Simulation summary

r2SCAN+rVV10 gives C12H21BrO3 in P-1 an energy separation ΔE to the next valence band of 0.00 eV.
r2SCAN+rVV10 gives SrCa2SnSe4 in P2/m an energy separation ΔE to the next valence band of 1.04 eV.
r2SCAN gives RbCO2N4 in C2/c an energy separation ΔE to the next valence band of 0.00 eV.
r2SCAN+rVV10 predicts that MgGa2H2F6 in P-3m1 has an energy separation ΔE to the next valence band of 0.07 eV.
r2SCAN+rVV10 predicts that monoclinic Ba2AcPaAs4 in #10 has an energy separation ΔE to the next valence band of 0.23 eV.
r2SCAN+rVV10 predicts that monoclinic Cs3Mg2PaS6 in #12 has an energy separation ΔE to the next valence band of 0.06 eV.
r2SCAN gives tetragonal Li2CaGeSe4 in #121 an energy separation ΔE to the next valence band of 0.39 eV.
r2SCAN+U predicts that rhombohedral Ba3Co2O8 in #166 has an energy separation ΔE to the next valence band of 0.00 eV.
r2SCAN gives Y4TiSi2O9F6 in Cmcm an energy separation ΔE to the next valence band of 0.09 eV.
r2SCAN+rVV10 gives Li2SnGeSe4 in Cm an energy separation ΔE to the next valence band of 0.36 eV.
r2SCAN+rVV10 predicts that monoclinic BaCdSb in #12 has an energy separation ΔE to the next valence band of 0.55 eV.
r2SCAN+rVV10 gives tetragonal HgTlAt in #129 an energy separation ΔE to the next valence band of 0.52 eV.
r2SCAN gives tetragonal K2TaVO6 in #99 an energy separation ΔE to the next valence band of 0.55 eV.
r2SCAN+rVV10 gives SrCa2SnS4 in P2/m an energy separation ΔE to the next valence band of 1.35 eV.
r2SCAN+rVV10 gives triclinic Rb2VTe2S in #2 an energy separation ΔE to the next valence band of 0.34 eV.
r2SCAN+rVV10 gives trigonal Cs3PbHg2Cl9 in #164 an energy separation ΔE to the next valence band of 1.49 eV.
r2SCAN+rVV10 predicts that rhombohedral La2CBr2 in #166 has an energy separation ΔE to the next valence band of 0.13 eV.
r2SCAN+rVV10 gives monoclinic RbNaCd3S4 in #8 an energy separation ΔE to the next valence band of 0.23 eV.
r2SCAN+rVV10 predicts that cubic potassium hexabromoplatinate(IV) has an energy separation ΔE to the next valence band of 0.00 eV.
r2SCAN+rVV10 predicts that monoclinic Fr2Zn2Se3 in #12 has an energy separation ΔE to the next valence band of 0.47 eV.
r2SCAN+rVV10 predicts that Rb2KNaI4 in P2/m has an energy separation ΔE to the next valence band of 0.00 eV.
r2SCAN+U+rVV10 gives orthorhombic WSF4 in #29 an energy separation ΔE to the next valence band of 0.00 eV.
r2SCAN gives monoclinic LiTi(CO3)(PO4) in #4 an energy separation ΔE to the next valence band of 0.00 eV.
r2SCAN+rVV10 predicts that tetragonal RaPbBr4 in #123 has an energy separation ΔE to the next valence band of 0.00 eV.